Computed values

Calculations on oxygen vacancy near the a-La2O3/a-HfO2 interface (4.9 Å into the amorphous La2O3 from interface 1, at a site bonded to 4 La) with DFT-r2SCAN (remark: one site in one model; a lower electronic state wasn't relaxed; not converged with the cell's size; the same calculation in HSE06 missed its lab check) yield a disproportionation energy U_eff for 2 D^q → D^(q+1) + D^(q−1), q = 0 of 0.48 eV.
With TASK, we obtain for V_As near the interface of coherently strained In0.5Ga0.5As on InP(001) (3.7 Å into the In0.5Ga0.5As from interface 1, at a site bonded to 2 Ga + 2 In) (remark: one site in one model; a metastable level in HSE06; not converged with the cell's size; the same calculation in HSE06 missed its lab check) an ε(0/-1) − E_VBM, In0.5Ga0.5As of 0.66 eV.
With CCSD(T)//ωB97X-D3(BJ), we obtain for the ZrCl2(O2CH) + Cl channel of gas-phase ZrCl3(O2CH) dissociation (remark: not checked against measurements) a 0 K bond dissociation energy of 4.72 eV.
With PBEsol on r2SCAN geometries, we obtain for solute Bi atoms in tungsten (W) (space group Pm-3n) (remark: the same calculation in r2SCAN missed its lab check on differences between solutes) an equilibrium activation energy for diffusion by the vacancy mechanism, relative to its most stable site of 5.82 eV.
Calculations on the reaction Ga(CH3)3(g) → Ga(CH3)2* + CH3* (dissociative adsorption; Ga(CH3)2 goes to the N atom and CH3 to the Ga atom) at two top atoms that face each other across a trough (bare Ga and bare N) on clean GaN (10-10) facet (1.32 nm² cell) with RPBE//r2SCAN+rVV10 (remark: r2SCAN+rVV10 missed its lab check on barriers) yield a ΔE‡ (from the adsorbed state) of 0.01 eV, a transition state energy with respect to the isolated reactants of -0.14 eV and a reverse barrier of 0.52 eV.
Calculations on hydrolysis of the Si–O bond in SiF3-OZr(OH)3 (zirconium silicate cluster model) by water in aqueous solution (3 further explicit waters, in pure water, an alternative to the lowest path found, associative path) with ωB97M-V/C-PCM//B3LYP-D4 (remark: this method missed its lab check; the metal has fewer neighbors than in many solids, so may react far more easily than its film; the metal may hold too few waters; forms with a further bridge, which can be much lower, were left out) yield a ΔG‡(25 °C, largest rise from reactants or any earlier minimum) of 46.9 kJ/mol.
Calculations on an ordered monolayer of the alcohol C12H26O (R-OH → RO* + ½ H2, R = dodecyl) on clean gold (111) surface (5.49 molecules per nm², 2 per cell) with BEEF-vdW on rev-vdW-DF2 geometries (remark: not checked against measurements; without the herringbone reconstruction) yield a SAM formation energy per molecule vs the unfunctionalized surface and gas-phase precursor (negative if exothermic) of 0.51 eV and a Φ_bare of 5.37 eV.
With r2SCAN+rVV10//rev-vdW-DF2, we obtain for SiCl4 adsorbed on Si-terminated NiSi2(111) precovered with 7.8 CO per nm² (1.15 nm² cell) (remark: the same calculation in rev-vdW-DF2 missed its lab check on clean surfaces; an adsorbed state may be short-lived; the layer has a lower arrangement that the search missed; the layer is metastable) an adsorption energy ΔE_ads (exothermic negative) of -0.53 eV and an adsorption energy difference from the bare surface (positive if weaker) of -0.11 eV.
Calculations on the recoil ejection of Hf from the surface of clean (-111) surface of monoclinic HfO2 (kick along the outward normal to the Hf atom, which has 6 Hf-O bonds to the surface and lies 0.91 Å below the highest atom, 1.31 nm² cell at 0 K, one trajectory after a recoil of 17.38 eV, the departing fragment being the kicked atoms with any ligands that hung on them, less any that have broken away) with r2SCAN molecular dynamics yield a rise of the departing fragment at 143.48 fs of 3.53 Å, a rise of the departing fragment at 187.42 fs of 4.00 Å and a rise of the departing fragment at 246.3 fs of 4.51 Å.
Calculations on an O atom (of a hydroxyl; neighbours In at 2.23 Å (which has 7 O), In at 2.24 Å (6 O), In at 2.52 Å (5 O); H at 0.967 Å; 0.97 Å from the defect) at interstitial H (charge -1; as a hydroxyl; nearest metals In at 2.5 Å, In at 2.7 Å, In at 2.9 Å, In at 2.9 Å and In at 3.1 Å) in amorphous In2O3 with HSE06 on r2SCAN geometries (remark: such values missed their lab check; a learned potential made the glass; the structure isn't a minimum in HSE06; it may ionize in a larger cell; metals trap two of the electrons, and in HSE06 such forms are almost never as stable as charge +1) yield a ¹⁷O QCC (C_Q) of -6.87 MHz and a quadrupole asymmetry parameter η of 0.42.
With PBEsol on rescaled r2SCAN geometries, we obtain for a free-standing 0.62 nm thick (110) film of CoSi (space group P213) (12 atomic layers, both faces Si-terminated and cut 0.58 Å above the next Co/Si layer, with 3.7 O atoms/nm² adsorbed in an ordered layer on the top face) (remark: not checked against measurements) an E_ads per O atom (vs. ½ O2, negative = exothermic, ZPE excluded) of -3.14 eV.
With DFT-r2SCAN, we obtain for the recoil ejection of SiF from the surface of reconstructed variant of F-bearing amorphous SiO2 (kick along the outward normal to the group SiF as a whole, which has 3 Si-O bonds to the surface and whose Si lies 1.22 Å below the highest atom, 1.45 nm² cell at 0 K) (remark: a learned potential made the glass) an average Si-O bond length to the surface before the kick of 1.61 Å, a Si-F interatomic distance within the group, before the kick of 1.57 Å, a pre-recoil total Bader charge of the fragment of 2.42 e, a q(Si) of the kicked atom (Bader partitioning, before recoil) of 3.25 e and a mean Bader charge on the bonded O neighbors before the kick of -1.61 e.
With r2SCAN+rVV10, we obtain for an α-In2Se3-type monolayer of Al2Se2Te (Se-Al-Te-Al-Se from the bottom) (lowest form kept from a search in a 1×1 cell, on the polar form's lattice, space group C2) (remark: not checked against measurements; only roughly relaxed, and may have returned to the polar or another known form) an absolute electrostatic potential step across it of 0.01 V and a thickness from atomic positions (z_max − z_min) of 6.26 Å.
Calculations on an In atom (bonded to 4 O; 3.89 Å from the defect) at an O vacancy holding one H (charge -1; as H on metal; the missing O was bonded to 3 In and 1 Zn; nearest metals In at 1.7 Å, Zn at 1.7 Å, In at 2.1 Å, In at 2.5 Å and Ga at 3.6 Å) in a-InGaZnO4 with LAK on r2SCAN geometries (remark: such values missed their lab check, which had only other elements; a learned potential made the glass; it may ionize in a larger cell; metals trap two of the electrons, and in HSE06 such forms are almost never as stable as charge +1) yield a C_Q(¹¹⁵In) of 186 MHz.
Calculations on a Zn atom (bonded to 4 O at 1.90 to 2.03 Å) in non-crystalline In–Ga–Zn oxide with [In]:[Ga]:[Zn] = 3:2:1 (defect-free, quenched sample 8) with r2SCAN with semicore states (remark: such values missed their lab check; a learned potential made the glass) yield an electric quadrupole interaction constant C_Q(⁶⁷Zn) of -23.3 MHz.
With PBEsol ΔSCF on r2SCAN+rVV10 geometries, we obtain for a surface O atom (bonded to 3 Zr, and to Hf of the adsorbate; 0.3 Å below the adsorbate-free surface's top heavy atom) beside intact adsorbed HfI4 on bare monoclinic ZrO2(-111) (coverage 0.75 per nm²) (remark: its lab check passed, but had no case like this) an O 1s core-level binding energy (CLBE, from the surface's pre-adsorption vacuum level, aligned to one measured peak) of 535.38 eV and an EB(O 1s) − EB(substrate O 1s) of 0.04 eV.
With DFT-r2SCAN, we obtain for intergranular diffusion of magnesium along the Σ5(310)[001] symmetrical tilt boundary of bcc molybdenum (remark: this method missed its lab check) an energy difference between substitutional Mg and the most stable state of Mg there of 0.00 eV, an energy of the Mg_Mo–V_Mo pair relative to the most stable Mg state there of 1.23 eV and an energy difference between the Mg interstitial or interstitialcy and the most stable state of Mg there of 1.98 eV.
Calculations on an In atom (neighbours O at 2.05, 2.16, 2.16, 2.19 and 2.25 Å; nearest metal In at 3.02 Å; 2.42 Å from the defect) at an O vacancy (charge +2; the missing O was bonded to 2 In and 2 Zn; nearest metals Zn at 2.0 Å, In at 2.2 Å, Zn at 2.3 Å, In at 2.4 Å and In at 3.6 Å) in amorphous indium zinc oxide with an atomic In:Zn ratio of 2:1 with DFT-r2SCAN (remark: not checked against measurements; a learned potential made the glass; includes a lasting rearrangement of the glass; without the cell's charged background, about 0.2 eV higher per unit of positive charge; with the core hole its sign may differ) yield an In 1s BE shift (initial state only) vs. mean In BE of the defect-free film of 0.46 eV and a ΔEB(In 1s, initial state) with respect to the same site in the defect-free cell of 0.39 eV.
Calculations on a Mg atom occupying a Si lattice site neighboring a Si vacancy (MgSi–VSi) in 4H-silicon carbide (on the quasi-cubic site of Si and the quasi-cubic site of Si, net spin 0 μB at charge 0 and 1 μB at charge -1, in a metastable form at charge 0) with HISS (remark: the same atoms are lower as another defect; may be a broken-symmetry spin state; from an extrapolated curve; such barriers missed their lab check, and real ones can be far lower) yield an Eb,n (classical, CC diagram, q = 0 before capture) of 2.34 eV and a classical h⁺ capture barrier (CCD curve crossing, q_initial = -1) of 0.15 eV.
With DFT-HSE06, we obtain for Zn in an interstitial position (Zn_i) in Al7BN8 (space group Cm) (an ordered alloy) (remark: a lower state may be missing; the guest may have taken a host atom's site; the host's gap may be too narrow; this method missed its lab check) a transition level ε(+/0) measured from the VBM of 3.12 eV and a transition level ε(+/0) measured down from the CBM of 1.93 eV.
With RPBE//rev-vdW-DF2, we obtain for the reaction Rh(EtCp)(cod)* → Rh(cyclo[CH2CH2CHCHCH2CHCHCH])(EtCp)* + H* on Rh(111) precovered with 10.2 H per nm² (1.57 nm² cell, cod: 1,5-cyclooctadiene) a transition-state energy relative to that on the clean surface, both referenced to the gas phase of 0.12 eV.
With DFT-r2SCAN, we obtain for Zn_i at the Sb-terminated core of the 90° Shockley partial in gallium antimonide (GaSb) (space group F-43m) (Burgers vector 1/6⟨112⟩, line along ⟨110⟩, glide plane (111), core structure: glide set, with the double-period reconstruction, one defect per 17.3 Å of line) a nearest-neighbour distance of Zn in the bulk, charge state 0 of 2.57 Å, a Löwdin partial charge of Zn in the bulk for the 0 charge state of 1.18 e and a relaxation volume in the bulk, charge state 0 of 15.6 Å^3.
With r2SCAN with semicore states, we obtain for an O atom (bonded to 2 In and 1 Ga at 1.93 to 2.16 Å) in amorphous indium gallium oxide with an atomic In:Ga ratio of 2:1 (defect-free, quenched sample 5) (remark: such values missed their lab check; a learned potential made the glass) a ¹⁷O QCC (C_Q) of 4.39 MHz.
With DD-RSH-CAM, we obtain for Cr in an interstitial position (Cr_i) in quartz-type germanium dioxide (remark: this charge state isn't settled) a nearest-neighbor Cr-O distance (charge state -1) of 1.87 Å.
With r2SCAN+rVV10, we obtain for a 5-atom Nb cluster on Si(111), with one CH3 on each top Si atom (unreacted with the surface) (remark: this method missed its lab check; may include a change of the surface itself; rests on an intact structure that is metastable against reacting with the surface; the flat form isn't level) an energy of the heaped or upright form relative to the flat-lying form of -1.85 eV.
Calculations on an O atom (bonded to 2 In and 2 Zn; 2.54 Å from the defect) at an O vacancy holding one H (charge -1; as H on metal; the missing O was bonded to 1 In and 2 Zn; nearest metals Zn at 1.7 Å, In at 1.9 Å, Zn at 2.0 Å, Zn at 3.1 Å and Zn at 3.4 Å) in amorphous indium zinc oxide with an atomic In:Zn ratio of 1:1 with DFT-r2SCAN (remark: such values missed their lab check; a learned potential made the glass; it may ionize in a larger cell; metals trap two of the electrons, and in HSE06 such forms are almost never as stable as charge +1) yield a ¹⁷O QCC (C_Q) of -1.03 MHz and a quadrupole asymmetry parameter η of 0.84.
With r2SCAN+rVV10, we obtain for the band of the wag of NH2 bonded to Al and Hf (mixed with the twist of NH2 bonded to Al and Hf; one mode per cell) at the reacting site after the step N-H* + HfCl4 → N-HfCl3* + HCl on (10-10) surface of AlN with one NH2 group bonded to each outermost aluminum and one hydrogen atom to each outermost nitrogen (0.9 nm² cell) (remark: not checked against measurements; noisy force constants; the product may have lower forms) an infrared band strength per cell for out-of-plane polarisation of 44 km/mol.
Calculations on an ordered monolayer of the phosphonic acid C18H39O3P (R-PO(OH)2 → RPO3H* + ½ H2, R = octadecyl) on bare Ir(111) (4.49 molecules per nm², 2 per cell) with rev-vdW-DF2 (remark: this kind of calculation missed its lab check; a proton has passed between the heads, so the equation gives their average form) yield a monolayer height, measured from the uncoated surface's highest atom to the molecules' highest atom with H omitted of 21.9 Å.
With r2SCAN+rVV10, we obtain for a gain peak (mostly the bend of NH bonded to two Si) in the infrared difference spectrum (after less before, reacting groups only, field normal to the surface, 20 cm-1 line width) of the step O-H* + SiMe3(NMe2) → O-SiMe3* + HNMe2 on (0001)-oriented β-Si3N4 with 6.0 OH and 6.0 NH surface species per nm² (1.5 nm² cell) (remark: not checked against measurements; the product may have lower forms) an integrated absorption intensity A gained per cell, as for one IR line of equal height of 12 km/mol.
Calculations on an O vacancy with added H and F near the interface of monoclinic HfO2(001) on amorphous SiO2 (0.7 Å into the monoclinic HfO2 from interface 1) with DFT-HSE06 (remark: one site in one model; a metastable level; this method missed its lab check) yield an ε(+2/+1) − E_VBM (monoclinic HfO2) of 5.09 eV and an ε(+1/0) − E_VBM (monoclinic HfO2) of 2.18 eV.
With HISS, we obtain for interstitial H near the interface of pseudomorphic Ge on Si(001) (0.0 Å into the Si from interface 1, bonded to 1 Ge + 1 Si at charge +1, bonded to 1 Si at charge -1) (remark: one site in one model; shallow levels aren't counted) a thermodynamically stable charge state with the Fermi level at the Ge valence band maximum of 1 e and a q at EF = E_CBM of Ge of -1 e.
With r2SCAN with semicore states, we obtain for an O atom (bonded to 1 In and 3 Zn at 1.95 to 2.20 Å) in amorphous In-Ga-Zn oxide (In:Ga:Zn = 2:1:3) (defect-free, quenched sample 4) (remark: such values missed their lab check; a learned potential made the glass) a ¹⁷O QCC (C_Q) of -3.37 MHz.